DFT (r2SCAN) run on amorphous In-Ga-Zn oxide (In:Ga:Zn = 3:1:2), Ga atom (bonded to 4 O; to 5 O without the defect; 1.96 Å from the defect) at an O vacancy (charge +2; the missing O was bonded to 2 In, 1 Ga and 1 Zn; nearest metals In at 1.9 Å, Ga at 2.0 Å, In at 2.6 Å, In at 2.9 Å and Zn at 3.2 Å) (remark: not checked against measurements; a learned potential made the glass; includes a lasting rearrangement of the glass; without the cell's charged background, about 0.2 eV higher per unit of positive charge; with the core hole its sign may differ) finished: initial-state chemical shift of the Ga 1s binding energy from its mean in the defect-free film = 0.20 eV, initial-state chemical shift of the Ga 1s XPS binding energy from the same atom's defect-free value = 0.39 eV
DFT (r2SCAN) run on amorphous Ga2O3, Ga atom (bonded to 4 O; 3.66 Å from the defect) at an O vacancy holding two H (charge 0; as two H on metals; the missing O was bonded to 3 Ga; nearest metals Ga at 1.7 Å, Ga at 2.1 Å, Ga at 2.9 Å, Ga at 3.2 Å and Ga at 3.5 Å) (remark: not checked against measurements; a learned potential made the glass; with the core hole its sign may differ) finished: initial-state chemical shift of the Ga 1s binding energy from its mean in the defect-free film = -0.78 eV, initial-state chemical shift of the Ga 1s XPS binding energy from the same atom's defect-free value = -0.18 eV
DFT (r2SCAN) run on amorphous InGaO_x (In/Ga = 1/5), Ga atom (bonded to 4 O; 3.97 Å from the defect) at an O vacancy (charge 0; the missing O was bonded to 2 In and 2 Ga; nearest metals Ga at 1.0 Å, Ga at 2.2 Å, In at 2.2 Å, In at 2.8 Å and Ga at 3.2 Å) (remark: not checked against measurements; a learned potential made the glass; with the core hole its sign may differ) finished: initial-state chemical shift of the Ga 1s binding energy from its mean in the defect-free film = 0.38 eV, initial-state chemical shift of the Ga 1s XPS binding energy from the same atom's defect-free value = -0.10 eV
DFT (r2SCAN) run on amorphous 1:3:2 indium-gallium-zinc oxide, Ga atom (bonded to 4 O; 3.71 Å from the defect) at an O vacancy (charge 0; the missing O was bonded to 2 In and 2 Zn; nearest metals Zn at 1.4 Å, In at 1.8 Å, Zn at 2.3 Å, In at 3.1 Å and Zn at 3.2 Å) (remark: not checked against measurements; a learned potential made the glass; with the core hole its sign may differ) finished: initial-state chemical shift of the Ga 1s binding energy from its mean in the defect-free film = -0.37 eV, initial-state chemical shift of the Ga 1s XPS binding energy from the same atom's defect-free value = -0.16 eV
DFT (r2SCAN) run on amorphous GaZnO_x (Ga/Zn = 1/1), Ga atom (bonded to 4 O; 2.89 Å from the defect) at an O vacancy (charge +2; the missing O was bonded to 2 Ga and 1 Zn; nearest metals Zn at 1.5 Å, Ga at 2.1 Å, Ga at 2.9 Å, Zn at 3.1 Å and Ga at 3.3 Å) (remark: not checked against measurements; a learned potential made the glass; includes a lasting rearrangement of the glass; without the cell's charged background, about 0.2 eV higher per unit of positive charge; with the core hole its sign may differ) finished: initial-state chemical shift of the Ga 1s binding energy from its mean in the defect-free film = 0.16 eV, initial-state chemical shift of the Ga 1s XPS binding energy from the same atom's defect-free value = 0.37 eV
DFT (r2SCAN) run on amorphous 1:4:1 indium-gallium-zinc oxide, Ga atom (bonded to 4 O; 2.61 Å from the defect) at an O vacancy (charge +2; the missing O was bonded to 2 Ga and 1 Zn; nearest metals Zn at 2.0 Å, Ga at 2.3 Å, Ga at 2.6 Å, In at 3.0 Å and Ga at 3.7 Å) (remark: not checked against measurements; a learned potential made the glass; includes a lasting rearrangement of the glass; without the cell's charged background, about 0.2 eV higher per unit of positive charge; with the core hole its sign may differ) finished: initial-state chemical shift of the Ga 1s binding energy from its mean in the defect-free film = 0.30 eV, initial-state chemical shift of the Ga 1s XPS binding energy from the same atom's defect-free value = 0.20 eV
DFT (r2SCAN) run on amorphous 1:2:1 indium-gallium-zinc oxide, Ga atom (neighbours O at 1.83, 1.84 and 1.85 Å; H at 1.65 Å; nearest metal Zn at 3.05 Å; 1.65 Å from the defect) at an O vacancy holding one H (charge -1; as H on metal; the missing O was bonded to 1 In and 2 Ga; nearest metals Ga at 1.9 Å, Ga at 1.9 Å, Zn at 3.0 Å, Ga at 3.1 Å and Ga at 3.2 Å) (remark: not checked against measurements; a learned potential made the glass; it may ionize in a larger cell; metals trap two of the electrons, and in HSE06 such forms are almost never as stable as charge +1; includes a lasting rearrangement of the glass; without the cell's charged background, about 0.2 eV higher per unit of positive charge; with the core hole its sign may differ) finished: initial-state chemical shift of the Ga 1s binding energy from its mean in the defect-free film = 0.05 eV, initial-state chemical shift of the Ga 1s XPS binding energy from the same atom's defect-free value = 0.35 eV
DFT (r2SCAN) run on amorphous InGaZnO4, Ga atom (bonded to 5 O; 3.64 Å from the defect) at an O vacancy holding one H (charge -1; as H on metal; the missing O was bonded to 1 In, 2 Ga and 1 Zn; nearest metals Zn at 1.9 Å, Ga at 1.9 Å, In at 2.5 Å, Ga at 2.9 Å and Ga at 3.1 Å) (remark: not checked against measurements; a learned potential made the glass; it may ionize in a larger cell; metals trap two of the electrons, and in HSE06 such forms are almost never as stable as charge +1; includes a lasting rearrangement of the glass; without the cell's charged background, about 0.2 eV higher per unit of positive charge; with the core hole its sign may differ) finished: initial-state chemical shift of the Ga 1s binding energy from its mean in the defect-free film = -0.11 eV, initial-state chemical shift of the Ga 1s XPS binding energy from the same atom's defect-free value = -0.17 eV
DFT (r2SCAN) run on amorphous 2:1:2 indium-gallium-zinc oxide, Ga atom (bonded to 4 O; 3.42 Å from the defect) at interstitial H (charge +1; as a hydroxyl; nearest metals In at 2.5 Å, In at 2.5 Å, In at 2.7 Å, Zn at 3.0 Å and In at 3.3 Å) (remark: not checked against measurements; a learned potential made the glass; without the cell's charged background, about 0.2 eV higher per unit of positive charge; with the core hole its sign may differ) finished: initial-state chemical shift of the Ga 1s binding energy from its mean in the defect-free film = 0.02 eV, initial-state chemical shift of the Ga 1s XPS binding energy from the same atom's defect-free value = 0.04 eV
DFT (r2SCAN) run on amorphous In-Ga-Zn oxide (In:Ga:Zn = 1:1:2), Ga atom (bonded to 4 O; 3.71 Å from the defect) at an O vacancy with one H 2.1 Å away (charge -1; as H on metal; the missing O was bonded to 1 Ga and 3 Zn; the metals nearest to the vacant site are Ga at 1.5 Å, Zn at 1.7 Å, Zn at 1.8 Å, Zn at 2.0 Å and Zn at 3.3 Å) (remark: not checked against measurements; a learned potential made the glass; it may ionize in a larger cell; metals trap two of the electrons, and in HSE06 such forms are almost never as stable as charge +1; without the cell's charged background, about 0.2 eV higher per unit of positive charge; with the core hole its sign may differ) finished: initial-state chemical shift of the Ga 1s binding energy from its mean in the defect-free film = -0.10 eV, initial-state chemical shift of the Ga 1s XPS binding energy from the same atom's defect-free value = -0.07 eV
DFT (r2SCAN) run on amorphous In-Ga oxide (In:Ga = 1:2), Ga atom (bonded to 4 O; 3.93 Å from the defect) at interstitial H (charge -1; as a hydroxyl; nearest metals Ga at 2.4 Å, Ga at 2.6 Å, In at 2.6 Å, Ga at 2.7 Å and In at 3.0 Å) (remark: not checked against measurements; a learned potential made the glass; metals trap two of the electrons, and in HSE06 such forms are almost never as stable as charge +1; without the cell's charged background, about 0.2 eV higher per unit of positive charge; with the core hole its sign may differ) finished: initial-state chemical shift of the Ga 1s binding energy from its mean in the defect-free film = 0.19 eV, initial-state chemical shift of the Ga 1s XPS binding energy from the same atom's defect-free value = 0.09 eV
DFT (r2SCAN) run on amorphous GaZnO_x (Ga/Zn = 2/1), Ga atom (bonded to 5 O; to 4 O without the defect; 2.43 Å from the defect) at interstitial H (charge -1; as a hydroxyl; nearest metals Ga at 2.4 Å, Ga at 2.4 Å, Ga at 2.7 Å, Zn at 2.8 Å and Ga at 3.1 Å) (remark: not checked against measurements; a learned potential made the glass; metals trap two of the electrons; includes a lasting rearrangement of the glass; without the cell's charged background, about 0.2 eV higher per unit of positive charge; with the core hole its sign may differ) finished: initial-state chemical shift of the Ga 1s binding energy from its mean in the defect-free film = 0.42 eV, initial-state chemical shift of the Ga 1s XPS binding energy from the same atom's defect-free value = 0.16 eV
DFT (r2SCAN) run on amorphous InGaO_x (In/Ga = 2/1), Ga atom (bonded to 4 O; 3.99 Å from the defect) at an O vacancy (charge 0; the missing O was bonded to 1 In and 2 Ga; nearest metals Ga at 1.5 Å, In at 2.1 Å, Ga at 2.1 Å, In at 3.0 Å and In at 3.5 Å) (remark: not checked against measurements; a learned potential made the glass; with the core hole its sign may differ) finished: initial-state chemical shift of the Ga 1s binding energy from its mean in the defect-free film = 0.45 eV, initial-state chemical shift of the Ga 1s XPS binding energy from the same atom's defect-free value = 0.01 eV
DFT (r2SCAN) run on amorphous 5:1:6 indium-gallium-zinc oxide, Ga atom (bonded to 4 O; 3.06 Å from the defect) at interstitial H (charge +1; as a hydroxyl; nearest metals In at 2.6 Å, Zn at 2.7 Å, In at 2.8 Å, In at 2.8 Å and Ga at 2.9 Å) (remark: not checked against measurements; a learned potential made the glass; without the cell's charged background, about 0.2 eV higher per unit of positive charge; with the core hole its sign may differ) finished: initial-state chemical shift of the Ga 1s binding energy from its mean in the defect-free film = 0.43 eV, initial-state chemical shift of the Ga 1s XPS binding energy from the same atom's defect-free value = 0.06 eV
DFT (r2SCAN) run on amorphous GaZnO_x (Ga/Zn = 5/1), Ga atom (bonded to 4 O; 3.76 Å from the defect) at interstitial H (charge -1; as H on metal; nearest metals Ga at 1.6 Å, Zn at 2.0 Å, Ga at 3.1 Å, Zn at 3.1 Å and Zn at 3.2 Å) (remark: not checked against measurements; a learned potential made the glass; usually not the lowest form at this charge; includes a lasting rearrangement of the glass; without the cell's charged background, about 0.2 eV higher per unit of positive charge; with the core hole its sign may differ) finished: initial-state chemical shift of the Ga 1s binding energy from its mean in the defect-free film = -0.04 eV, initial-state chemical shift of the Ga 1s XPS binding energy from the same atom's defect-free value = -0.04 eV
DFT (r2SCAN) run on amorphous In-Ga-Zn oxide (In:Ga:Zn = 2:1:1), Ga atom (bonded to 4 O; 3.75 Å from the defect) at an O vacancy holding two H (charge 0; as two H on metals; the missing O was bonded to 3 In; nearest metals In at 1.9 Å, In at 2.1 Å, In at 2.3 Å, In at 3.1 Å and Ga at 3.4 Å) (remark: not checked against measurements; a learned potential made the glass; with the core hole its sign may differ) finished: initial-state chemical shift of the Ga 1s binding energy from its mean in the defect-free film = -0.10 eV, initial-state chemical shift of the Ga 1s XPS binding energy from the same atom's defect-free value = 0.02 eV
DFT (r2SCAN) run on amorphous Ga-Zn oxide (Ga:Zn = 1:2), Ga atom (bonded to 4 O; 2.89 Å from the defect) at interstitial H (charge -1; as a hydroxyl; nearest metals Zn at 2.2 Å, Zn at 2.4 Å, Zn at 2.4 Å, Zn at 2.4 Å and Zn at 2.7 Å) (remark: not checked against measurements; a learned potential made the glass; metals trap two of the electrons, and in HSE06 such forms are almost never as stable as charge +1; includes a lasting rearrangement of the glass; without the cell's charged background, about 0.2 eV higher per unit of positive charge; with the core hole its sign may differ) finished: initial-state chemical shift of the Ga 1s binding energy from its mean in the defect-free film = -0.35 eV, initial-state chemical shift of the Ga 1s XPS binding energy from the same atom's defect-free value = -0.01 eV
DFT (r2SCAN) run on amorphous 1:3:6 indium-gallium-zinc oxide, Ga atom (bonded to 5 O; 3.97 Å from the defect) at an O vacancy holding one H (charge -1; as H on metal; the missing O was bonded to 2 Ga and 1 Zn; nearest metals Ga at 1.7 Å, Zn at 1.9 Å, Ga at 2.5 Å, Zn at 3.2 Å and Ga at 3.3 Å) (remark: not checked against measurements; a learned potential made the glass; it may ionize in a larger cell; metals trap two of the electrons, and in HSE06 such forms are almost never as stable as charge +1; without the cell's charged background, about 0.2 eV higher per unit of positive charge; with the core hole its sign may differ) finished: initial-state chemical shift of the Ga 1s binding energy from its mean in the defect-free film = -0.13 eV, initial-state chemical shift of the Ga 1s XPS binding energy from the same atom's defect-free value = -0.04 eV
DFT (r2SCAN) run on amorphous 3:2:1 indium-gallium-zinc oxide, Ga atom (neighbours O at 1.84, 1.87, 1.87 and 1.89 Å; nearest metal Ga at 3.15 Å; 1.72 Å from the defect) at an O vacancy (charge +2; the missing O was bonded to 1 In and 2 Ga; nearest metals Ga at 1.7 Å, In at 2.4 Å, Ga at 2.9 Å, Ga at 3.0 Å and In at 3.4 Å) (remark: not checked against measurements; a learned potential made the glass; includes a lasting rearrangement of the glass; without the cell's charged background, about 0.2 eV higher per unit of positive charge; with the core hole its sign may differ) finished: initial-state chemical shift of the Ga 1s binding energy from its mean in the defect-free film = 0.26 eV, initial-state chemical shift of the Ga 1s XPS binding energy from the same atom's defect-free value = 0.31 eV
DFT (r2SCAN) run on amorphous 2:3:1 indium-gallium-zinc oxide, Ga atom (bonded to 4 O; 2.89 Å from the defect) at interstitial H (charge -1; as H on metal; nearest metals Ga at 1.6 Å, In at 1.9 Å, Ga at 2.9 Å, In at 3.3 Å and Ga at 3.4 Å) (remark: not checked against measurements; a learned potential made the glass; usually not the lowest form at this charge; includes a lasting rearrangement of the glass; without the cell's charged background, about 0.2 eV higher per unit of positive charge; with the core hole its sign may differ) finished: initial-state chemical shift of the Ga 1s binding energy from its mean in the defect-free film = 0.39 eV, initial-state chemical shift of the Ga 1s XPS binding energy from the same atom's defect-free value = 0.22 eV
DFT (r2SCAN) run on amorphous In-Ga-Zn oxide (In:Ga:Zn = 1:1:4), Ga atom (bonded to 4 O and 1 H; to 5 O without the defect; 1.85 Å from the defect) at an O vacancy with one H 3.8 Å away (charge -1; as H on metal; the missing O was bonded to 1 In, 1 Ga and 2 Zn; the metals nearest to the vacant site are Zn at 1.6 Å, In at 1.6 Å, Zn at 2.1 Å, Zn at 2.4 Å and Ga at 2.9 Å) (remark: not checked against measurements; a learned potential made the glass; it may ionize in a larger cell; metals trap two of the electrons, and in HSE06 such forms are almost never as stable as charge +1; without the cell's charged background, about 0.2 eV higher per unit of positive charge; with the core hole its sign may differ) finished: initial-state chemical shift of the Ga 1s binding energy from its mean in the defect-free film = -0.07 eV, initial-state chemical shift of the Ga 1s XPS binding energy from the same atom's defect-free value = 0.07 eV
DFT (r2SCAN) run on amorphous InGaO_x (In/Ga = 1/1), Ga atom (bonded to 4 O; 3.81 Å from the defect) at an O vacancy holding one H (charge -1; as H on metal; the missing O was bonded to 1 In and 2 Ga; nearest metals Ga at 1.7 Å, In at 2.0 Å, Ga at 3.0 Å, Ga at 3.5 Å and Ga at 3.5 Å) (remark: not checked against measurements; a learned potential made the glass; it may ionize in a larger cell; metals trap two of the electrons, and in HSE06 such forms are almost never as stable as charge +1; includes a lasting rearrangement of the glass; without the cell's charged background, about 0.2 eV higher per unit of positive charge; with the core hole its sign may differ) finished: initial-state chemical shift of the Ga 1s binding energy from its mean in the defect-free film = 0.05 eV, initial-state chemical shift of the Ga 1s XPS binding energy from the same atom's defect-free value = 0.04 eV
DFT (r2SCAN) run on amorphous 4:1:1 indium-gallium-zinc oxide, Ga atom (bonded to 4 O; 3.34 Å from the defect) at interstitial H (charge -1; as H on metal; nearest metals Ga at 1.6 Å, In at 2.8 Å, In at 3.1 Å, In at 3.3 Å and Ga at 3.3 Å) (remark: not checked against measurements; a learned potential made the glass; usually not the lowest form at this charge; without the cell's charged background, about 0.2 eV higher per unit of positive charge; with the core hole its sign may differ) finished: initial-state chemical shift of the Ga 1s binding energy from its mean in the defect-free film = -0.16 eV, initial-state chemical shift of the Ga 1s XPS binding energy from the same atom's defect-free value = -0.24 eV
DFT (r2SCAN) run on amorphous InGaO_x (In/Ga = 3/1), Ga atom (bonded to 4 O and 1 H; to 4 O without the defect; 2.09 Å from the defect) at interstitial H (charge -1; as H on metal; nearest metals In at 1.8 Å, Ga at 2.1 Å, In at 2.7 Å, In at 2.9 Å and In at 3.3 Å) (remark: not checked against measurements; a learned potential made the glass; usually not the lowest form at this charge; without the cell's charged background, about 0.2 eV higher per unit of positive charge; with the core hole its sign may differ) finished: initial-state chemical shift of the Ga 1s binding energy from its mean in the defect-free film = -0.03 eV, initial-state chemical shift of the Ga 1s XPS binding energy from the same atom's defect-free value = 0.10 eV